First-principles data

Task: estimate the r2SCAN+D3(BJ) result for chalcopyrite copper aluminum sulfide (+1% strain applied along the [001] axis).
Answer: strain energy Es 0.374 meV atom⁻¹ and uniaxial stress (tension positive) 0.671 GPa

Task: estimate the PBEsol result for BaLuCuSe₃ (Cmcm, No. 63).
Answer: lowest optical phonon frequency at Γ (imaginary shown as negative) 44.93 cm-1

Q: What does HISS+SOC give for chalcopyrite silver indium ditelluride?
A: The theoretical band gap is 1.12 eV.
Experiment gives AgInTe2 (I-42d) a band gap of 0.97 eV (chalcopyrite, 300 K).

Q: What does AM05 give for BaBiO₂I (I4mm, No. 107) (sheared by +6.75% between the [100] and [001] axes)?
A: The strain energy Es is 3.289 meV atom⁻¹ and the shear stress component is 0.638 GPa.

Q: What does r²SCAN give for ordered In₀.₅Al₀.₅Te (C2/m, No. 12)?
A: The density of states within about 0.4 eV of the Fermi energy is 0.203 states/eV per atom and the maximum phonon frequency at Γ (simulation cell) is 260.6 cm-1.

Q: What does r²SCAN give for yttrium dialuminide (P6/mmm, No. 191) ((0001) in-plane biaxial strain of -1%) (remark: doubtful)?
A: The strain energy Es is 2.028 meV atom⁻¹.

Task: estimate the SevenNet-0 (machine-learned potential) result for TaNbMo3 (I4mm).
Answer: C44 38.31 GPa, Poisson's ratio (Hill) 0.420, vL (polycrystal) 5.040 km s⁻¹, isotropic aggregate VS 1.867 km s⁻¹ and Debye temperature (elastic) 246.3 K

Q: What does r²SCAN give for CuZnGaSe3 (Cm)?
A: The lowest optical phonon frequency at Γ (imaginary shown as negative) is 59.62 cm-1, the average κL at 300 K is 8.180 W/mK and the isotopically pure lattice thermal conductivity κ_pure at 300 K, averaged over x, y and z is 8.291 W/mK.

Q: What does r²SCAN give for AuBiS₂ (R3̄m, No. 166) ((0001) in-plane biaxial strain of -1.5%) (remark: without LO-TO splitting)?
A: The highest Γ-point phonon frequency is 394 cm-1.

Task: estimate the PBEsol result for lithium fluorosilicate (P3̄1m, No. 162) (lattice fixed to that of Li₂TiF₆) (remark: doubtful: two programs disagree under PBEsol).
Answer: lowest optical phonon frequency at Γ (imaginary shown as negative) -102.2 cm-1

Task: estimate the r²SCAN result for TiRuAuPt (Pmmm, No. 47) (lattice fixed to that of TiRuIrPt).
Answer: electrical resistivity at 300 K 23.7 uOhm cm

Task: estimate the r²SCAN result for RbAuC₂ (P4/mmm, No. 123) (-4.5% strain applied along the [001] axis).
Answer: lowest optical phonon frequency at Γ (imaginary shown as negative) 33.86 cm-1, average high-frequency dielectric constant 4.322 and static refractive index n(0) averaged over directions 2.079